DFT results

According to harmonic transition-state theory on r2SCAN+rVV10//rev-vdW-DF2, *CCHCHCHCHCC → *CCHCHCCHCC + *H over Ru(10-15) (remark: the same calculation in rev-vdW-DF2 missed its lab check on barriers) has a log10 of the forward rate constant in s⁻¹ (200 °C) of 9.7, a log10 of the forward rate constant in s⁻¹ (300 °C) of 10.4, a log10 of the forward rate constant in s⁻¹ (400 °C) of 10.9 and a log10 of the backward rate constant in s⁻¹ (300 °C, per site at unit coverages) of 4.4.
According to harmonic transition-state theory on r2SCAN+rVV10//rev-vdW-DF2, the reaction Ir(acac)3* → Ir(CH3C(O)CC(CH3)O)(acac)2* + H* on Ir(111) precovered with 15.5 Si per nm² (1.61 nm² cell, acac: acetylacetonate) (remark: the same calculation in rev-vdW-DF2 missed its lab check on clean surfaces' barriers) has a log10 of the forward rate constant in s⁻¹ (200 °C) of 11.6, a log10 of the forward rate constant in s⁻¹ (300 °C) of 11.4, a log10 of the forward rate constant in s⁻¹ (400 °C) of 11.3 and a log10 of the reaction probability per collision from the gas (300 °C) of -1.3.
According to harmonic transition-state theory on optB88-vdW//rev-vdW-DF2, the reaction Mo(CH2CHCH2)Cp(CO)2* + O* → Mo(cyclo[CCHCHCHCH])(CH2CHCH2)(CO)2* + OH* on Mo(111) (remark: the same calculation in rev-vdW-DF2 missed its lab check on barriers; a lower minimum lies just before the saddle) has a log10 of the forward rate constant in s⁻¹ (200 °C, per site at unit coverages) of 10.1, a log10 of the forward rate constant in s⁻¹ (300 °C, per site at unit coverages) of 10.6 and a log10 of the forward rate constant in s⁻¹ (400 °C, per site at unit coverages) of 10.9.
According to harmonic transition-state theory on rev-vdW-DF2, the reaction CH2NH2* → CHNH2* + H* on N/Ti-terminated TiN(100) (remark: this method missed its lab check on barriers) has a log10 of the forward rate constant in s⁻¹ (200 °C) of -2.8, a log10 of the forward rate constant in s⁻¹ (300 °C) of 0.0, a log10 of the forward rate constant in s⁻¹ (400 °C) of 2.0 and a log10 of the backward rate constant in s⁻¹ (300 °C, per site at unit coverages) of 10.4.
According to harmonic transition-state theory on rev-vdW-DF2, *Rh(CH2CHCHCH2) → *Rh(CH2CHCCH2) + *H over Rh(111) (remark: this method missed its lab check on barriers) has a log10 of the forward rate constant in s⁻¹ (200 °C) of 7.8, a log10 of the forward rate constant in s⁻¹ (300 °C) of 8.6, a log10 of the forward rate constant in s⁻¹ (400 °C) of 9.2 and a log10 of the backward rate constant in s⁻¹ (300 °C, per site at unit coverages) of 6.5.
According to harmonic transition-state theory on optB88-vdW//rev-vdW-DF2, Cl loss from SiH3Cl* to give SiH3* and Cl* on the Si-terminated (111) facet of C54-type TiSi2 already carrying 8.8 Si adatoms per nm² (cell cross-section 1.36 nm^2) (remark: the same calculation in rev-vdW-DF2 missed its lab check on clean surfaces' barriers) has a log10 of the forward rate constant in s⁻¹ (200 °C) of 4.2, a log10 of the forward rate constant in s⁻¹ (300 °C) of 5.4, a log10 of the forward rate constant in s⁻¹ (400 °C) of 6.3, a log10 of the backward rate constant in s⁻¹ (300 °C, per site at unit coverages) of 2.2 and a log10 of the reaction probability per collision from the gas (300 °C) of -6.3.
At the harmonic transition-state theory on RPBE//rev-vdW-DF2 level, SiHF* → SiH* + F* on the Si-terminated tetragonal MoSi2(112) surface (remark: the surface itself rearranges) shows a log10 of the forward rate constant in s⁻¹ (200 °C) of 6.1, a log10 of the forward rate constant in s⁻¹ (300 °C) of 7.2, a log10 of the forward rate constant in s⁻¹ (400 °C) of 8.0 and a log10 of the backward rate constant in s⁻¹ (300 °C, per site at unit coverages) of 3.8.
According to harmonic transition-state theory on optB88-vdW//rev-vdW-DF2, the reaction CH3N(CH2)CH3* → CH3N(CH)CH3* + H* on W(110) (remark: the same calculation in rev-vdW-DF2 missed its lab check on barriers) has a log10 of the forward rate constant in s⁻¹ (200 °C) of 8.3, a log10 of the forward rate constant in s⁻¹ (300 °C) of 9.2, a log10 of the forward rate constant in s⁻¹ (400 °C) of 9.8 and a log10 of the backward rate constant in s⁻¹ (300 °C, per site at unit coverages) of 4.4.
At the harmonic transition-state theory on r2SCAN+rVV10//rev-vdW-DF2 level, the cleavage of cyclo[CH(SiH2)CHCHCHCH]* to give C5H5* and SiH2* over Si-terminated IrSi(011) (unit cell with b < a < c) (remark: the same calculation in rev-vdW-DF2 missed its lab check on barriers; the saddle is mainly another motion than the bond's breaking) shows a log10 of the forward rate constant in s⁻¹ (200 °C) of 6.3, a log10 of the forward rate constant in s⁻¹ (300 °C) of 7.5, a log10 of the forward rate constant in s⁻¹ (400 °C) of 8.3 and a log10 of the backward rate constant in s⁻¹ (300 °C, per site at unit coverages) of 9.1.
At the harmonic transition-state theory on rev-vdW-DF2 level, the reaction Ni(CH2CHCH2)(Cp)* → Ni(CH2CHCH)(Cp)* + H* on Al/Ni-terminated NiAl(110) precovered with 2.1 CH2CHCH2 per nm² (cell cross-section 0.94 nm^2) (remark: this method missed its lab check on clean surfaces' barriers; may be too fast, as any rise to the separated fragments isn't counted) shows a log10 of the forward rate constant in s⁻¹ (200 °C) of 0.4, a log10 of the forward rate constant in s⁻¹ (300 °C) of 2.6, a log10 of the forward rate constant in s⁻¹ (400 °C) of 4.1 and a log10 of the reaction probability per collision from the gas (300 °C, if the layer doesn't block it) of -8.9.
According to harmonic transition-state theory on r2SCAN+rVV10//rev-vdW-DF2, Al(C2H5)F(ads) → AlF(ads) + C2H5(ads) on mixed-terminated (Al/Rh) RhAl(110) (remark: the same calculation in rev-vdW-DF2 missed its lab check on barriers) has a log10 of the forward rate constant in s⁻¹ (200 °C) of 7.0, a log10 of the forward rate constant in s⁻¹ (300 °C) of 7.9, a log10 of the forward rate constant in s⁻¹ (400 °C) of 8.6 and a log10 of the backward rate constant in s⁻¹ (300 °C, per site at unit coverages) of 9.3.